Relaxed structures from a DFT study of interstitial O near the interface of amorphous HfO2 on monolayer MoS2

They can include metastable forms and reference structures, such as a clean host or a free molecule. Learned potentials proposed many of the starting structures, and made any amorphous part.

A periodic cell (H8Hf46Mo16O97S32, charge +1, net moment 1 μB), relaxed in r2SCAN+rVV10:
199
Lattice="12.6898 0 0 0 10.9897 0 0 0 19.6023" pbc="T T T"
S 7.673 1.334 1.513
S 6.08 4.077 1.526
S 9.291 4.067 1.524
S 12.467 4.069 1.543
S 1.355 6.822 1.54
S 7.675 6.825 1.51
S 10.875 6.817 1.506
S 2.934 9.586 1.547
S 9.295 9.604 1.523
S 12.46 9.567 1.539
S 1.343 1.329 1.563
S 4.493 1.334 1.554
S 10.88 1.335 1.556
S 2.92 4.07 1.577
S 4.485 6.84 1.562
S 6.086 9.587 1.557
Mo 2.922 0.415 3.123
Mo 6.095 0.424 3.099
Mo 9.265 0.429 3.083
Mo 12.449 0.399 3.11
Mo 1.341 3.155 3.132
Mo 4.516 3.162 3.114
Mo 7.685 3.17 3.067
Mo 10.869 3.173 3.103
Mo 2.928 5.909 3.119
Mo 6.098 5.915 3.079
Mo 9.271 5.912 3.058
Mo 12.454 5.909 3.087
Mo 1.351 8.65 3.095
Mo 10.875 8.647 3.066
Mo 4.513 8.664 3.113
Mo 7.685 8.659 3.066
S 7.679 1.351 4.641
S 6.119 4.091 4.64
S 9.263 4.095 4.634
S 7.693 6.833 4.62
S 10.842 6.817 4.614
S 12.452 9.541 4.636
S 9.277 9.554 4.595
S 1.321 1.31 4.673
S 4.517 1.331 4.675
S 10.836 1.331 4.655
S 2.944 4.08 4.687
S 12.442 4.099 4.663
S 1.342 6.823 4.665
S 4.532 6.825 4.659
S 2.925 9.563 4.672
S 6.118 9.575 4.659
H 9.026 10.124 6.692
H 11.237 7.452 6.969
H 9.017 3.397 7.147
O 2.488 2.051 7.207
O 12.049 2.589 7.328
O 11.885 10.682 7.272
H 6.29 5.418 7.421
O 12.115 7.528 7.363
O 9.144 10.804 7.367
O 6.698 6.293 7.55
Hf 10.712 1.212 7.564
O 1.58 4.777 7.587
O 3.631 6.636 7.6
O 5.327 3.884 7.782
O 4.298 9.814 7.805
O 8.946 2.807 7.919
O 1.892 9.797 7.955
Hf 3.588 4.743 8.233
Hf 3.091 0.533 8.305
O 5.169 1.098 8.253
Hf 1.032 2.866 8.314
O 11.008 4.99 8.334
Hf 12.645 9.303 8.393
Hf 0.092 5.833 8.539
O 7.564 8.989 8.466
Hf 6.584 2.589 8.645
Hf 3.24 8.237 8.604
Hf 5.973 10.218 8.831
O 1.286 7.52 9.038
Hf 7.198 7.066 9.237
O 7.502 0.678 9.267
O 1.026 1.126 9.278
O 9.099 6.429 9.414
O 10.696 8.854 9.409
Hf 9.095 10.073 9.413
O 10.463 0.73 9.472
O 5.289 8.101 9.547
O 2.974 3.207 9.551
O 7.485 4.369 9.558
Hf 9.609 4.397 9.597
O 0.587 4.27 9.885
O 3.683 5.57 10.123
O 3.155 0.212 10.315
O 12.178 6.556 10.425
O 0.432 9.716 10.352
O 5.949 2.531 10.521
O 11.117 3.182 10.589
O 3.044 8.316 10.737
O 8.429 8.548 10.846
O 5.781 10.577 10.768
Hf 10.199 7.355 10.918
O 8.554 2.639 11.076
O 6.486 6.22 11.061
Hf 0.875 7.939 11.145
Hf 1.153 0.537 11.168
Hf 4.612 6.992 11.255
O 8.885 10.926 11.344
Hf 7.095 1.057 11.431
Hf 10.305 1.568 11.359
Hf 2.914 4.018 11.393
O 10.251 5.34 11.362
Hf 6.832 4.163 11.531
Hf 12.194 4.689 11.606
Hf 4.033 10.208 11.842
O 1.503 5.469 11.934
O 1.736 2.343 12.065
O 11.636 8.286 12.115
O 12.049 0.748 12.248
O 4.858 4.245 12.248
O 5.222 8.609 12.457
O 2.076 10.29 12.479
Hf 8.271 9.301 12.767
O 8.194 4.676 13.009
O 9.289 7.399 12.968
O 1.496 7.93 13.014
O 4.553 0.629 13.056
O 6.838 2.435 13.071
O 3.746 6.567 13.093
O 7.138 10.882 13.196
O 9.81 1.654 13.376
O 12.264 3.598 13.372
O 12.175 6.155 13.538
O 9.952 9.816 13.612
O 2.759 4.049 13.658
Hf 1.822 6.12 13.946
Hf 11.109 7.923 14.02
Hf 1.295 2.639 14.103
O 6.006 5.95 14.14
Hf 11.201 0.325 14.166
Hf 8.505 3.019 14.267
Hf 8.025 6.284 14.339
Hf 5.025 7.755 14.303
O 7.164 8.305 14.344
Hf 4.631 4.471 14.384
Hf 1.639 9.511 14.356
Hf 5.905 0.911 14.456
O 1.712 0.623 14.638
O 12.272 9.56 14.585
O 3.609 9.186 14.799
O 4.797 2.539 15.123
Hf 11.549 4.863 15.081
O 9.943 6.191 15.102
O 0.914 4.662 15.292
O 12.445 1.782 15.394
O 10.192 3.309 15.444
O 3.465 5.869 15.428
O 1.472 7.581 15.35
O 7.783 4.515 15.49
O 7.571 1.772 15.587
O 5.792 10.347 15.715
O 10.429 0.424 15.995
O 9.47 8.848 16.037
O 2.261 2.699 16.106
O 11.896 6.904 16.11
O 5.264 7.83 16.323
O 7.803 6.894 16.424
O 1.643 9.773 16.546
O 5.273 4.531 16.594
Hf 7.153 8.906 16.577
Hf 1.392 0.851 16.707
Hf 3.963 9.583 16.816
Hf 11.175 2.287 16.98
Hf 10.042 7.174 17.048
Hf 4.244 2.624 17.086
O 11.777 4.315 17.099
Hf 0.772 7.869 17.139
O 3.397 0.618 17.224
Hf 1.189 4.128 17.255
Hf 7.178 5.098 17.312
Hf 3.8 6.118 17.398
O 8 10.599 17.434
Hf 10.027 10.204 17.537
Hf 7.693 1.639 17.579
O 12.172 0.052 17.713
O 3.061 8.015 17.744
O 1.504 6.084 17.762
O 0.422 2.346 17.907
O 11.413 8.558 17.887
O 5.759 1.744 17.962
O 3.184 4.168 18.017
O 5.67 9.358 18.142
O 9.784 1.376 18.174
O 7.87 3.508 18.175
O 9.155 5.713 18.208
O 8.736 8.418 18.315
O 5.657 6.165 18.472
O 0.493 10.799 18.546
H 9.537 4.941 18.641
H 5.924 10.124 18.673
H 5.827 7.001 18.926
H 8.533 8.114 19.207

A periodic cell (H8Hf46Mo16O97S32, charge +1, net moment 1 μB), relaxed in r2SCAN+rVV10:
199
Lattice="12.6898 0 0 0 10.9897 0 0 0 19.6023" pbc="T T T"
S 7.72 1.288 1.526
S 6.13 4.036 1.543
S 9.341 4.026 1.53
S 12.523 4.027 1.549
S 7.724 6.786 1.524
S 10.93 6.772 1.514
S 9.342 9.553 1.542
S 1.4 1.282 1.568
S 4.546 1.29 1.573
S 10.922 1.298 1.569
S 2.978 4.028 1.594
S 1.416 6.779 1.558
S 4.54 6.798 1.589
S 2.995 9.539 1.57
S 6.14 9.539 1.577
S 12.538 9.515 1.554
Mo 2.975 0.371 3.14
Mo 6.147 0.379 3.118
Mo 9.314 0.385 3.094
Mo 12.502 0.356 3.114
Mo 1.395 3.11 3.141
Mo 4.57 3.118 3.133
Mo 7.737 3.126 3.077
Mo 10.921 3.134 3.109
Mo 2.982 5.864 3.14
Mo 6.154 5.871 3.099
Mo 9.324 5.87 3.066
Mo 12.509 5.865 3.096
Mo 1.413 8.603 3.118
Mo 4.57 8.62 3.139
Mo 7.739 8.613 3.089
Mo 10.934 8.603 3.073
S 9.318 4.053 4.641
S 7.752 6.786 4.638
S 10.897 6.774 4.62
S 9.339 9.51 4.609
S 12.506 9.503 4.647
S 1.367 1.266 4.681
S 4.569 1.287 4.693
S 7.734 1.309 4.654
S 10.887 1.292 4.658
S 2.993 4.033 4.704
S 6.176 4.044 4.657
S 12.495 4.055 4.67
S 1.392 6.776 4.684
S 4.588 6.778 4.683
S 2.981 9.522 4.695
S 6.175 9.533 4.683
H 9.014 10.124 6.689
H 11.223 7.465 6.978
H 8.996 3.415 7.143
O 2.464 2.065 7.209
O 12.03 2.602 7.332
O 11.872 10.692 7.268
H 6.272 5.446 7.413
O 12.102 7.544 7.369
O 9.125 10.81 7.358
Hf 10.695 1.22 7.549
O 6.674 6.323 7.543
O 1.561 4.791 7.587
O 3.608 6.657 7.599
O 5.306 3.903 7.772
O 4.28 9.829 7.811
O 8.922 2.829 7.917
O 1.877 9.812 7.962
O 5.149 1.117 8.25
Hf 3.569 4.762 8.229
Hf 3.074 0.55 8.307
Hf 1.012 2.882 8.318
O 10.997 5.008 8.337
Hf 12.629 9.318 8.398
Hf 0.079 5.852 8.544
O 7.543 9.001 8.47
Hf 6.565 2.612 8.636
Hf 3.224 8.252 8.615
Hf 5.956 10.236 8.831
O 1.27 7.537 9.05
Hf 7.18 7.074 9.24
O 7.48 0.698 9.254
O 1.007 1.143 9.283
O 9.087 6.452 9.416
O 10.681 8.871 9.414
Hf 9.078 10.085 9.406
O 10.444 0.744 9.455
O 2.961 3.225 9.548
O 7.455 4.412 9.546
Hf 9.587 4.421 9.594
O 5.268 8.114 9.557
O 0.584 4.291 9.895
O 3.666 5.592 10.12
O 3.133 0.224 10.316
O 12.158 6.574 10.429
O 0.413 9.731 10.357
O 5.928 2.558 10.51
O 11.105 3.211 10.577
O 3.027 8.331 10.752
O 8.411 8.562 10.845
O 5.761 10.599 10.768
Hf 10.185 7.375 10.933
O 8.535 2.672 11.038
O 6.471 6.247 11.072
Hf 1.131 0.548 11.17
Hf 0.85 7.956 11.159
Hf 10.286 1.595 11.33
Hf 4.592 7.003 11.268
O 8.86 10.949 11.328
Hf 7.078 1.083 11.417
Hf 2.893 4.04 11.387
O 10.229 5.358 11.368
Hf 6.812 4.189 11.523
Hf 12.176 4.713 11.608
Hf 4.01 10.22 11.839
O 1.49 5.495 11.938
O 1.734 2.351 12.067
O 11.617 8.298 12.134
O 12.024 0.778 12.226
O 4.84 4.287 12.243
O 5.211 8.63 12.466
O 2.051 10.298 12.488
Hf 8.241 9.321 12.755
O 6.819 2.46 13.048
O 8.163 4.705 13.008
O 9.263 7.419 12.98
O 1.484 7.943 13.022
O 4.52 0.64 13.056
O 3.731 6.593 13.117
O 7.118 10.908 13.184
O 9.781 1.699 13.332
O 12.267 3.609 13.366
O 12.162 6.173 13.544
O 9.934 9.833 13.566
O 2.747 4.066 13.651
Hf 1.801 6.131 13.957
Hf 11.152 0.352 14.138
Hf 1.291 2.653 14.093
Hf 11.064 7.957 14.058
O 5.99 5.983 14.165
Hf 8.484 3.046 14.252
Hf 5.01 7.787 14.311
Hf 5.882 0.923 14.445
Hf 4.617 4.495 14.389
Hf 8.017 6.309 14.354
O 7.159 8.341 14.366
Hf 1.613 9.507 14.364
O 1.738 0.624 14.646
O 12.252 9.603 14.6
O 3.577 9.191 14.83
O 4.783 2.557 15.114
Hf 11.55 4.873 15.073
O 9.938 6.191 15.104
O 0.91 4.646 15.297
O 12.432 1.741 15.367
O 10.182 3.331 15.416
O 3.441 5.863 15.448
O 1.458 7.599 15.355
O 7.774 4.541 15.494
O 7.53 1.811 15.561
O 5.758 10.359 15.702
O 10.261 0.516 15.89
O 9.665 8.805 15.966
O 2.262 2.699 16.092
O 11.925 6.83 16.115
O 5.258 7.855 16.334
O 7.811 6.933 16.439
O 5.259 4.536 16.606
Hf 7.122 8.921 16.568
O 1.622 9.776 16.633
Hf 1.407 0.836 16.661
Hf 3.943 9.569 16.84
Hf 11.144 2.276 16.933
Hf 4.248 2.614 17.085
O 11.778 4.274 17.101
Hf 10.1 7.155 17.064
O 3.383 0.619 17.238
Hf 0.775 7.827 17.17
Hf 1.178 4.082 17.26
Hf 7.174 5.121 17.316
O 8.023 10.605 17.333
Hf 3.778 6.077 17.419
Hf 7.692 1.648 17.543
Hf 10.063 10.232 17.47
O 12.125 10.988 17.515
O 1.517 6.033 17.774
O 3.058 7.986 17.764
O 0.423 2.264 17.886
O 11.519 8.45 17.908
O 5.758 1.714 17.952
O 3.176 4.123 18.036
O 9.756 1.41 18.137
O 5.673 9.399 18.146
O 7.831 3.514 18.167
O 9.143 5.716 18.215
O 8.824 8.482 18.268
O 5.644 6.164 18.478
H 5.911 10.19 18.647
H 9.506 4.949 18.671
O 11.844 10.851 18.824
H 5.805 6.985 18.962
H 8.646 8.259 19.189

A periodic cell (H8Hf46Mo16O97S32, charge +1, net moment 1 μB), relaxed in r2SCAN+rVV10:
199
Lattice="12.6898 0 0 0 10.9897 0 0 0 19.6023" pbc="T T T"
S 7.637 1.249 1.542
S 6.048 3.996 1.541
S 9.254 3.99 1.536
S 10.843 6.748 1.515
S 1.323 6.752 1.548
S 7.644 6.759 1.527
S 12.437 9.512 1.538
S 1.324 1.236 1.604
S 4.46 1.249 1.582
S 10.826 1.25 1.589
S 2.887 3.987 1.585
S 12.436 3.989 1.557
S 4.455 6.764 1.575
S 2.908 9.514 1.572
S 6.054 9.506 1.583
S 9.242 9.522 1.571
Mo 6.06 0.344 3.13
Mo 12.415 0.327 3.134
Mo 9.222 0.351 3.12
Mo 1.31 3.076 3.147
Mo 4.482 3.085 3.131
Mo 7.65 3.091 3.085
Mo 10.835 3.099 3.115
Mo 2.894 5.829 3.124
Mo 6.068 5.835 3.093
Mo 9.239 5.839 3.069
Mo 12.422 5.835 3.094
Mo 1.319 8.577 3.107
Mo 4.481 8.583 3.136
Mo 7.646 8.576 3.104
Mo 10.848 8.575 3.079
Mo 2.894 0.334 3.161
S 9.232 4.024 4.645
S 7.662 6.744 4.641
S 10.815 6.743 4.625
S 9.25 9.468 4.625
S 12.421 9.468 4.65
S 1.286 1.238 4.703
S 4.486 1.26 4.704
S 7.641 1.279 4.673
S 10.802 1.266 4.673
S 2.908 4.008 4.698
S 6.086 4.013 4.656
S 12.411 4.029 4.671
S 1.309 6.746 4.671
S 4.497 6.738 4.672
S 2.89 9.475 4.697
S 6.078 9.493 4.692
H 8.999 10.136 6.681
H 11.236 7.481 6.976
H 8.998 3.437 7.134
O 2.476 2.1 7.212
O 12.035 2.619 7.329
O 11.888 10.716 7.254
O 9.134 10.819 7.349
H 6.263 5.47 7.408
O 12.116 7.564 7.363
Hf 10.699 1.235 7.527
O 6.674 6.344 7.535
O 1.572 4.812 7.596
O 3.618 6.669 7.621
O 5.308 3.927 7.777
O 4.293 9.852 7.798
O 8.927 2.855 7.912
O 1.889 9.838 7.951
O 5.157 1.142 8.245
Hf 3.087 0.577 8.299
Hf 1.013 2.904 8.319
Hf 3.574 4.774 8.256
O 11.009 5.037 8.328
Hf 12.643 9.343 8.387
Hf 0.091 5.875 8.549
O 7.552 9.017 8.466
Hf 6.577 2.639 8.633
Hf 3.238 8.28 8.609
Hf 5.967 10.258 8.822
O 1.282 7.568 9.047
O 7.484 0.719 9.239
Hf 7.188 7.083 9.234
O 1.023 1.163 9.276
O 10.449 0.757 9.433
O 9.103 6.479 9.402
O 10.694 8.89 9.401
Hf 9.085 10.102 9.394
O 7.465 4.453 9.54
O 2.964 3.241 9.573
Hf 9.598 4.448 9.584
O 5.283 8.136 9.551
O 0.575 4.304 9.889
O 3.683 5.599 10.148
O 3.149 0.239 10.308
O 0.426 9.762 10.344
O 12.192 6.587 10.44
O 5.938 2.589 10.503
O 11.111 3.235 10.566
O 3.046 8.353 10.743
O 8.432 8.582 10.843
O 5.769 10.615 10.76
Hf 10.204 7.398 10.913
O 8.539 2.699 11.007
O 6.487 6.27 11.072
Hf 1.156 0.577 11.164
Hf 0.871 7.995 11.151
Hf 10.284 1.617 11.297
Hf 4.612 7.027 11.265
O 8.854 10.978 11.308
Hf 7.08 1.107 11.404
Hf 2.938 4.041 11.425
O 10.252 5.386 11.362
Hf 6.839 4.213 11.529
Hf 12.192 4.715 11.61
Hf 4.021 10.232 11.832
O 1.497 5.466 11.968
O 1.766 2.358 12.089
O 11.64 8.314 12.107
O 12.035 0.82 12.18
O 4.879 4.284 12.266
O 5.223 8.648 12.481
O 2.054 10.296 12.473
Hf 8.25 9.35 12.747
O 4.517 0.664 13.042
O 6.844 2.48 13.036
O 8.201 4.727 13.012
O 9.282 7.445 12.982
O 1.52 7.935 13.015
O 3.762 6.584 13.105
O 7.117 10.925 13.169
O 9.815 1.762 13.297
O 12.312 3.647 13.388
O 9.954 9.895 13.496
O 2.788 4.073 13.685
O 12.203 6.22 13.688
Hf 1.804 6.135 13.962
Hf 11.054 8.014 14.023
Hf 11.198 0.41 14.089
Hf 1.32 2.667 14.123
Hf 8.513 3.062 14.248
O 6.049 6.003 14.159
Hf 5.019 7.775 14.315
Hf 5.883 0.931 14.431
Hf 4.659 4.522 14.414
Hf 8.08 6.334 14.38
O 7.192 8.361 14.395
Hf 1.607 9.5 14.351
O 12.264 9.663 14.524
O 1.732 0.604 14.644
O 3.543 9.114 14.835
O 4.774 2.556 15.121
O 10.051 6.244 15.142
Hf 11.601 4.844 15.187
O 0.981 4.662 15.316
O 12.456 1.804 15.368
O 3.475 5.925 15.443
O 1.277 7.586 15.368
O 7.514 1.834 15.534
O 10.184 3.356 15.458
O 7.853 4.582 15.485
O 5.695 10.337 15.652
O 10.194 0.557 15.779
O 9.968 8.748 15.848
O 2.23 2.653 16.149
O 5.247 7.813 16.36
O 7.889 6.967 16.472
Hf 1.309 0.756 16.647
O 5.341 4.573 16.553
O 12.015 6.438 16.625
Hf 7.084 8.908 16.564
O 1.635 9.751 16.602
Hf 3.926 9.596 16.823
Hf 11.051 2.132 16.963
Hf 4.243 2.538 17.082
Hf 10.196 7.158 17.111
O 8.092 10.536 17.085
O 3.357 0.589 17.24
O 11.983 3.943 17.166
Hf 0.854 7.803 17.245
Hf 1.299 4.16 17.264
Hf 7.253 5.089 17.313
Hf 10.255 10.218 17.331
O 12.102 0.306 17.438
Hf 3.9 6.116 17.412
Hf 7.689 1.546 17.502
O 1.731 6.022 17.831
O 3.072 8.02 17.776
O 5.768 1.631 17.949
O 11.648 8.594 17.851
O 3.314 4.107 18.006
O 7.908 3.431 18.067
O 5.668 9.462 18.124
O 9.689 1.231 18.176
O 9.211 5.685 18.213
O 9.004 8.565 18.247
O 0.989 2.258 18.349
O 5.748 6.119 18.503
H 5.859 10.29 18.587
H 9.58 4.94 18.703
O 12.423 2.032 18.867
H 5.939 6.846 19.109
H 8.908 8.481 19.204

A periodic cell (H8Hf46Mo16O97S32, charge +1, net moment 1 μB), relaxed in r2SCAN+rVV10:
199
Lattice="12.6898 0 0 0 10.9897 0 0 0 19.6023" pbc="T T T"
S 7.718 1.293 1.514
S 10.925 1.296 1.535
S 6.13 4.042 1.534
S 9.332 4.029 1.514
S 12.524 4.029 1.533
S 1.416 6.781 1.548
S 7.72 6.788 1.514
S 10.926 6.774 1.496
S 12.531 9.532 1.519
S 9.335 9.553 1.524
S 1.407 1.288 1.553
S 4.55 1.293 1.563
S 2.98 4.033 1.586
S 4.542 6.797 1.585
S 2.998 9.537 1.564
S 6.137 9.538 1.567
Mo 9.322 5.874 3.049
Mo 10.932 8.609 3.046
Mo 2.974 0.373 3.127
Mo 6.149 0.381 3.105
Mo 9.317 0.389 3.068
Mo 12.502 0.363 3.089
Mo 1.394 3.111 3.126
Mo 4.57 3.121 3.123
Mo 7.735 3.13 3.063
Mo 10.918 3.133 3.082
Mo 2.981 5.866 3.134
Mo 6.153 5.873 3.093
Mo 12.504 5.867 3.079
Mo 1.404 8.61 3.096
Mo 4.568 8.619 3.133
Mo 7.737 8.617 3.076
S 7.742 1.31 4.633
S 10.889 1.295 4.628
S 6.178 4.044 4.646
S 9.322 4.055 4.619
S 12.487 4.053 4.646
S 7.756 6.79 4.626
S 10.896 6.783 4.599
S 9.344 9.518 4.586
S 12.497 9.512 4.619
S 1.368 1.271 4.662
S 4.57 1.288 4.676
S 2.987 4.03 4.688
S 1.383 6.782 4.663
S 4.587 6.778 4.676
S 2.973 9.522 4.677
S 6.177 9.535 4.669
H 9.042 10.115 6.692
H 11.153 7.46 7.091
O 2.452 2.055 7.189
H 9.028 3.434 7.161
O 11.868 10.675 7.239
O 12.045 2.592 7.3
O 9.123 10.826 7.338
H 6.272 5.46 7.423
O 12.075 7.538 7.367
O 6.684 6.337 7.525
Hf 10.707 1.214 7.562
O 1.561 4.791 7.583
O 3.603 6.661 7.585
O 5.298 3.911 7.76
O 4.279 9.828 7.798
O 8.938 2.826 7.914
O 1.875 9.81 7.945
O 5.14 1.122 8.239
Hf 3.567 4.768 8.249
Hf 3.07 0.545 8.307
Hf 1.012 2.882 8.325
O 10.99 5.004 8.336
Hf 12.63 9.314 8.406
O 7.539 9.007 8.461
Hf 6.561 2.62 8.645
Hf 0.071 5.847 8.558
Hf 3.226 8.251 8.62
Hf 5.951 10.241 8.834
O 1.265 7.543 9.035
O 7.474 0.707 9.233
Hf 7.174 7.073 9.247
O 1.006 1.14 9.279
O 10.463 0.73 9.45
O 9.085 6.457 9.416
O 10.674 8.874 9.397
Hf 9.068 10.089 9.405
O 2.949 3.227 9.546
O 7.445 4.43 9.54
Hf 9.579 4.424 9.613
O 5.264 8.116 9.553
O 0.575 4.288 9.895
O 3.66 5.595 10.124
O 3.137 0.209 10.306
O 12.16 6.575 10.429
O 0.416 9.729 10.354
O 5.918 2.571 10.506
O 11.105 3.217 10.574
O 3.024 8.32 10.751
O 8.412 8.574 10.837
O 5.764 10.607 10.765
Hf 10.185 7.383 10.934
O 8.536 2.686 11.001
O 6.467 6.256 11.074
Hf 1.136 0.554 11.181
Hf 0.854 7.953 11.168
Hf 10.287 1.599 11.326
Hf 4.583 6.999 11.29
O 8.849 10.968 11.308
Hf 7.074 1.1 11.418
Hf 2.886 4.039 11.415
O 10.233 5.368 11.377
Hf 6.809 4.198 11.54
Hf 12.176 4.706 11.631
Hf 4.013 10.226 11.849
O 1.478 5.495 11.95
O 1.752 2.347 12.074
O 11.617 8.291 12.124
O 12.027 0.792 12.206
O 4.837 4.302 12.249
O 5.215 8.635 12.463
O 2.051 10.293 12.482
Hf 8.245 9.343 12.754
O 4.524 0.671 13.03
O 6.833 2.481 13.027
O 8.171 4.719 13.013
O 9.26 7.437 12.974
O 1.483 7.934 13.03
O 3.731 6.595 13.135
O 7.116 10.924 13.177
O 9.796 1.734 13.305
O 12.288 3.628 13.371
O 9.944 9.88 13.515
O 2.747 4.077 13.665
O 12.181 6.202 13.655
Hf 1.763 6.132 13.998
Hf 11.175 0.395 14.145
Hf 1.302 2.643 14.136
Hf 11.041 7.984 14.054
O 6.002 5.994 14.172
Hf 8.524 3.066 14.271
Hf 5.016 7.797 14.317
Hf 5.88 0.947 14.436
Hf 4.611 4.517 14.414
Hf 8.034 6.326 14.366
O 7.171 8.364 14.371
Hf 1.593 9.497 14.37
O 12.235 9.62 14.57
O 1.686 0.593 14.665
O 3.562 9.168 14.808
O 4.765 2.562 15.12
O 9.973 6.218 15.113
Hf 11.55 4.84 15.177
O 0.918 4.623 15.333
O 12.433 1.817 15.358
O 1.371 7.592 15.395
O 7.508 1.846 15.528
O 10.171 3.324 15.467
O 7.794 4.57 15.498
O 3.424 5.872 15.468
O 5.709 10.376 15.676
O 10.178 0.592 15.822
O 9.811 8.779 15.874
O 2.243 2.653 16.115
O 5.263 7.866 16.339
O 11.942 6.644 16.405
O 7.828 6.957 16.444
O 5.267 4.55 16.605
Hf 7.109 8.945 16.562
O 1.674 9.739 16.582
Hf 1.279 0.781 16.726
Hf 3.927 9.587 16.821
Hf 11.21 2.148 17.038
Hf 4.222 2.531 17.088
Hf 10.098 7.163 17.086
O 11.812 4.155 17.17
O 8.06 10.609 17.176
O 3.345 0.596 17.285
Hf 1.203 4.051 17.297
Hf 7.173 5.121 17.31
Hf 0.789 7.807 17.277
O 12.063 0.15 17.393
Hf 3.79 6.044 17.433
Hf 10.209 10.232 17.358
Hf 7.731 1.624 17.496
O 3.108 7.978 17.776
O 5.788 1.65 17.927
O 1.598 6.003 17.857
O 11.454 8.527 17.939
O 0.521 2.271 18.02
O 3.225 4.066 18.06
O 5.671 9.476 18.14
O 9.736 1.34 18.207
O 7.817 3.504 18.156
O 8.806 8.538 18.221
O 9.135 5.723 18.25
O 5.663 6.19 18.504
H 5.881 10.343 18.518
H 9.512 4.91 18.607
O 1.158 9.479 18.754
H 5.819 7.073 18.863
H 8.638 8.321 19.143
